{"compound": "A15 Nb3Rh", "method": "LAK", "N(E) within ~0.2 eV of EF [states/eV per atom]": 0.545}